Sc replacing In in bixbyite In2O3 in Ia-3 (charge +1, spin 1/2, on the In site with 6 O at a mean 2.19 Å, about C1 symmetry, nucleus: In with 6 O at 2.12 to 2.21 Å, 2.21 Å from the atom with the most spin) was studied in r2SCAN on HSE06 geometries (remark: the isotropic part lacks core polarization), where its isotropic ¹¹⁵In hyperfine coupling a equals -119 MHz and its axial ¹¹⁵In hyperfine coupling b (A∥ = a + 2b) equals -3.16 MHz. A complex of Li replacing Zn and N replacing O in ZnGaInO4 in P2/m (Ga and Zn ordered in rows, charge +1, spin 1/2, on the O site with 2 Ga and 2 Zn at a mean 2.03 Å, about C1 symmetry, nucleus: In with 6 O at 2.09 to 2.28 Å, 3.02 Å from the atom with the most spin) was studied in r2SCAN on HSE06 geometries (remark: this charge is never the stable one; the isotropic part lacks core polarization), where its isotropic ¹¹⁵In hyperfine coupling a equals -40.0 MHz and its axial ¹¹⁵In hyperfine coupling b (A∥ = a + 2b) equals 0.75 MHz.